Q: What does ωB97X-D3(BJ) give for gaseous BCl(OH2) (name: aquachloroboron)?
A: The r(B-Cl) is 1.701 Å, the r(B-O) is 3.327 Å and the Cl–B–O angle is 173 deg.

Task: estimate the scalar-relativistic LDA result for an isolated Be⁰–Nb⁰ atom pair (CM-frame energies, classical scattering off the repulsive wall of the lowest electronic state found) (remark: not checked against measurements).
Answer: cross section for momentum transfer at an energy of 100 eV 2.19 Å², cross section for momentum transfer at an energy of 300 eV 1.19 Å², cross section for momentum transfer at an energy of 1000 eV 0.527 Å² and cross section for momentum transfer at an energy of 3000 eV 0.212 Å²

Task: estimate the DFT-LDA result for Al0.75Sc0.25N (wurtzite), Si content 6.25% of cation sites, compensating cation vacancies 2.08% of cation sites (fully relaxed, single Al32Sc12Si3N48 SQS) (remark: not checked against measurements).
Answer: a-axis lattice constant 3.194 Å and c lattice parameter 4.939 Å

Task: estimate the r²SCAN+rVV10 result for pseudomorphic W on bare cubic TaN(100) (2 monolayers) (remark: includes a change of the substrate itself; a soft, vacancy-free slab, unlike the real crystal; the slab's layers can slide, which moves energies by 0.2 eV).
Answer: E_vac − E_F 4.22 eV, shortest bond from the contact layer to a substrate N atom 2.19 Å, mean Bader charge per first-layer atom 0.05 e, size of the outermost atomic layer's Hirshfeld spin moment, per atom 0.41 μ_B and surface-layer d-band centre with respect to the Fermi level 0.12 eV

Task: estimate the HSE result for substitutional titanium on the hafnium site (Ti(Hf)) in monoclinic HfO2 in #14 (total magnetic moment 1 μB for q = +1 and 0 μB for q = 0) (remark: such energies were too low in their lab check).
Answer: vertical photoluminescence energy for electron capture at charge +1 4.09 eV

Task: estimate the ωB97X-D3(BJ) result for gaseous Ni(NH3)⁻ (doublet, in loosely held pieces, anion of: amminenickel).
Answer: zero-point energy E_ZP 0.958 eV, ω_min (harmonic) 66 cm^-1 and maximum harmonic wavenumber ν̃_max 3584 cm^-1

Task: estimate the r²SCAN-D4//PBE0-D3(BJ) result for the gas-phase reaction WF5(OSiMe3) → WF5 + OSiMe3 (remark: not checked against measurements).
Answer: ΔH_diss(298 K) of the bond 466.3 kJ mol⁻¹

Task: estimate the r²SCAN+rVV10 result for bis(ethylbenzene)molybdenum adsorbed on a full inhibitor layer of ethanol (bound by EtOH + OH* → C2H5O* + H2O; 5.4 per nm²), less one molecule per cell, on non-crystalline Al2O3 with 7.2 surface OH groups per square nanometer (1.11 nm² supercell) (remark: crowded by its periodic images; one patch of a glass that a learned potential made; the slab has a lower form).
Answer: shortest adsorbate–surface H–Al distance (H of the adsorbate, Al of the surface) 2.84 Å, height of the precursor Mo atom above the topmost heavy atom of the undisturbed layer 1.3 Å and Bader charge of the adsorbate 0.02 e

Task: estimate the r²SCAN with a full core hole result for an O atom (neighbours In at 2.08 Å (which has 4 O), In at 2.09 Å (5 O), In at 2.21 Å (6 O); 2.28 Å from the defect) at an O vacancy (charge +2; the missing O was bonded to 4 In; nearest metals In at 2.3 Å, In at 2.3 Å, In at 2.6 Å, In at 2.6 Å and In at 3.3 Å) in a-In–Ga–Zn–O with cation ratio In:Ga:Zn = 4:2:3 (spectral broadening 1 eV, measured ZnO peak used as the energy calibration standard) (remark: not checked against measurements; a learned potential made the glass).
Answer: peak absorption cross section at the oxygen K edge (1st peak out of 4) 1.16 Mb, O K-edge XAS peak cross-section (peak 2 of 4) 0.54 Mb, maximum cross-section of the 3rd of 4 peaks in the O K-edge absorption spectrum 0.55 Mb and maximum cross-section of the 4th of 4 peaks in the O K-edge absorption spectrum 0.52 Mb

Q: What does HSE give for interstitial nitrogen (N(i)) in β-Si3N4 (minimum-energy configuration at every charge state) (remark: not checked against measurements)?
A: The relaxation volume at charge -1, Fermi level at the top of the valence band is 7.5 Å^3, the relaxation volume for q = -1, E_F at the CBM is 5.3 Å^3, the slope of defect formation energy vs. (001) biaxial tensile strain, charge state -1, Fermi level at VBM is -174 meV/%, the strain derivative of the defect formation energy for uniaxial stress along [100] (tensile strain positive), charge state -1, E_F at the VBM, minimum over defect orientations is -194 meV/% and the max. dE_f/dε over orientations (uniaxial stress ∥ [100], tensile ε > 0, q = -1, E_F = E_VBM) is 57 meV/%.

Q: What does ωB97X-D3(BJ) give for gaseous TaCl4(OCH2CF3) (name: tetrachloro(2,2,2-trifluoroethoxo)tantalum)?
A: The zero-point energy E_ZP is 1.460 eV.

Q: What does HSE06-D3//r²SCAN+rVV10 give for CH4/α-cristobalite SiO2(101), single-silanol density 4.9 nm⁻² (undissociated, 0.61 molecules/nm²) (remark: the same calculation in r2SCAN+rVV10 missed its lab check)?
A: The ΔE_ads (negative means binding) is -0.18 eV.

Q: What does harmonic transition-state theory on optB88-vdW//rev-vdW-DF2 give for the reaction Mo(CH2CCH2)* → Mo* + CH2CCH2* on Mo(321) (remark: the same calculation in rev-vdW-DF2 missed its lab check on barriers)?
A: The log10 of the forward rate constant in s⁻¹ at 200 °C is 3.8, the log10 of the forward rate constant in s⁻¹ at 300 °C is 5.4, the log10 of the forward rate constant in s⁻¹ at 400 °C is 6.4 and the log10(k_rev/s⁻¹) at 300 °C, per site at unit coverages is 6.0.

Task: estimate the harmonic transition-state theory on r²SCAN+rVV10//rev-vdW-DF2 result for the reaction CH3C(N)NCHO* → CH3C(N)NCO* + H* on Cu(111) (remark: the same calculation in rev-vdW-DF2 missed its lab check on barriers).
Answer: log10 of the forward rate constant in s⁻¹ at 200 °C 2.7, log10 of the forward rate constant in s⁻¹ at 300 °C 4.8, log10 of the forward rate constant in s⁻¹ at 400 °C 6.2 and log10(k_rev/s⁻¹) at 300 °C, per site at unit coverages 7.4

Task: estimate the HISS result for copper at a substitutional site (Cu(Si)) in Si-I (total magnetic moment 1 μB for q = 0 and 0 μB for q = -1) (remark: the spin is unsure; a lower electronic state was found; a real capture probably passes through an excited state; such barriers missed their lab check, and real ones can be far lower).
Answer: E_b (Marcus), electron capture, q = 0 0.11 eV and nonradiative hole capture barrier in the Marcus approximation, charge state -1 before capture 0.08 eV

Task: estimate the harmonic transition-state theory on RPBE//rev-vdW-DF2 result for the surface reaction NH3(ads) + O(ads) → NH2(ads) + OH(ads) on Al/Co-terminated CoAl(110).
Answer: log10(k_rev/s⁻¹) at 300 °C, per site at unit coverages 8.5

Q: What does rev-vdW-DF2//r²SCAN+rVV10 give for the reaction InCl3(THF)* + 3 H* (on O) → In vacancy holding 3 H + InCl3(THF)(g) at a top In atom (originally bonded to 5 O) on clean In2O3(111), bixbyite (D5_3) structure (1.78 nm² surface cell) (remark: not checked against measurements; a state may be metastable; the last uptake includes an O atom's return to its site)?
A: The desorption energy of the etching product is 2.35 eV.

Task: estimate the ωB97M(2)//PBE0-D3(BJ) result for the gas-phase reaction MoHCl4 → MoCl3 + HCl (remark: not checked against measurements; the products need a change of spin).
Answer: enthalpy of activation, ΔH‡, at T = 298 K for one step 100.8 kJ mol⁻¹

Task: estimate the B2GP-PLYP-D3(BJ)//ωB97X-D3(BJ) result for gaseous GeMe(OMe)2 (name: dimethoxo(methyl)germanium) (remark: not checked against measurements).
Answer: IE_v 7.75 eV, ionization energy (adiabatic) 6.51 eV, electron affinity (vertical) 1.13 eV, adiabatic EA 1.94 eV and vertical electron detachment energy of the anion 2.59 eV

Task: estimate the r²SCAN+rVV10 result for Sc-substituted Pbca Hf0.5Zr0.5O2 (antipolar orthorhombic), Sc/(all cations) = 6.25%, compensating O vacancy site fraction = 1.56% (on a (001) polar-phase template at -3% epitaxial strain, in its own energetically favored orientation, one Hf15Zr15Sc2O63 quasirandom configuration).
Answer: average Bader charge per Sc atom 2.11 e, average Bader charge per Hf atom 2.72 e, average Bader charge per Zr atom 2.68 e and average Bader charge per O atom -1.35 e

Task: estimate the LAK on r²SCAN geometries result for the 36 In atoms in a-In–Ga–Zn–O with cation ratio In:Ga:Zn = 2:1:1 (pristine, quenched model 1) (remark: such values missed their lab check, which had only other elements; a learned potential made the glass).
Answer: average absolute nuclear quadrupole coupling constant C_Q of ¹¹⁵In across all sites 198 MHz, mean indium-115 quadrupolar coupling magnitude C_Q for the 24 atoms with 5 oxygen nearest neighbours 204 MHz and mean indium-115 quadrupolar coupling magnitude C_Q for the 11 atoms with 6 oxygen nearest neighbours 186 MHz

Q: What does r²SCAN+rVV10 give for an IrAl(110)/Pca2_1-Hf0.5Zr0.5O2(001)/IrAl(110) heterostructure under short-circuit boundary conditions (t_FE = 8 cation layers, ordered alloy, IrAl (CsCl type) strained to match the FE, single domain, abrupt electrode/FE interfaces, P = 0 for cubic fluorite) (remark: the same calculation in HSE06 missed its lab check)?
A: The n-type Schottky barrier with polarisation pointing away from the interface is 2.24 eV, the Schottky barrier for electrons Φ_Bn (P toward the contact) is 2.23 eV, the p-type SBH (polarization away from the interface) is 2.39 eV and the hole Schottky barrier height with polarization pointing toward the interface is 2.39 eV.

Q: What does ωB97X-D3(BJ) give for gaseous IrF(NH2) (name: amidofluoroiridium) (remark: a ground state's spin is unsure)?
A: The zero-point energy E_ZP is 0.742 eV, the ω_min (harmonic) is 123 cm^-1 and the maximum harmonic wavenumber ν̃_max is 3608 cm^-1.

Q: What does r²SCAN+rVV10 give for one Mn atom on free-standing pristine monolayer h-BN, at 4% biaxial tension (remark: this method missed its lab check)?
A: The maximum binding energy over all sites, relative to the free atom (positive = bound) is 0.16 eV, the energy of the transition state for crossing the sheet, with the free atom as zero is 4.60 eV, the adsorption energy at the most stable site relative to bulk Mn, negative if more stable than the bulk is 3.29 eV and the energy at the through-sheet saddle point with respect to bulk manganese is 8.06 eV.